First-principles data

Compound, Space group, Case, Theory, Remark, Result
monoclinic K₄AgAuBi₂, No. 12, "(100) plane strained biaxially by +1%, remaining dimensions unchanged", PBE+D3(BJ), -, directionally averaged hole effective mass (harmonic mean) 1.294 m_e; strain energy Es 0.823 meV/atom; mean biaxial stress (tension positive) 0.377 GPa
tetragonal Sn₂SbTaO₆, No. 87, -, r²SCAN, -, directionally averaged hole effective mass (harmonic mean) 0.391 m_e
trigonal BeCdZnS₃, No. 156, -, PBE, -, directionally averaged hole effective mass (harmonic mean) 0.507 m_e; arithmetic mean of the Voigt and Reuss shear moduli 27.97 GPa; VRH Young's modulus 73.59 GPa; elastic stiffness constant C11 99.58 GPa; elastic stiffness constant C12 44.90 GPa
monoclinic SnGeSi₂O₈, No. 6, uniaxial strain ε = +0.8% along [001], PBEsol, -, directionally averaged hole effective mass (harmonic mean) 1.411 m_e; strain energy Es 0.360 meV/atom; uniaxial normal stress (compression negative) 1.719 GPa
tetragonal Ca₂BiTaO₆, No. 87, -, LDA, -, directionally averaged hole effective mass (harmonic mean) 0.465 m_e
Ti2Si3C5, P3m1, "+2.4% uniaxial strain along [1-100], other dimensions held", PBE, doubtful, directionally averaged hole effective mass (harmonic mean) 0.680 m_e
orthorhombic Hf₃GeO₈, No. 38, -, PBE, doubtful, directionally averaged hole effective mass (harmonic mean) 1.619 m_e
trigonal Al₃As₂Sb, No. 156, -, PBEsol, -, directionally averaged hole effective mass (harmonic mean) 0.227 m_e; arithmetic mean of the Voigt and Reuss shear moduli 35.02 GPa; VRH Young's modulus 88.89 GPa; elastic stiffness constant C11 116.6 GPa; elastic stiffness constant C12 40.07 GPa
rhombohedral SnZnTeSe, No. 160, -, PBE, doubtful: the gap is so narrow that the bands may be inverted, directionally averaged hole effective mass (harmonic mean) 0.280 m_e
trigonal La₃YO₆, No. 156, -, PBE, doubtful, directionally averaged hole effective mass (harmonic mean) 2.371 m_e
orthorhombic SiO₂, No. 70, -, PBEsol, -, directionally averaged hole effective mass (harmonic mean) 2.346 m_e
SnGeSe2, Pmc21, -, LDA, -, directionally averaged hole effective mass (harmonic mean) 0.346 m_e
monoclinic Li₂YBiS₄, No. 12, -, revPBE, -, directionally averaged hole effective mass (harmonic mean) 0.840 m_e; arithmetic mean of the Voigt and Reuss shear moduli 25.84 GPa; VRH Young's modulus 64.32 GPa; Poisson's ratio νH in the Hill approximation 0.244; longitudinal sound velocity vl (polycrystalline) 4.282 km s⁻¹
ZnPbSSe, R3m, -, revPBE, -, directionally averaged hole effective mass (harmonic mean) 0.517 m_e
SnHf3O8, P3m1, "+1.6% biaxial strain in the (0001) plane, other dimensions held", LDA, -, directionally averaged hole effective mass (harmonic mean) 1.691 m_e; mean biaxial stress (tension positive) 2.966 GPa
orthorhombic BaSrZr₂O₆, No. 38, -, PBE, doubtful, directionally averaged hole effective mass (harmonic mean) 1.248 m_e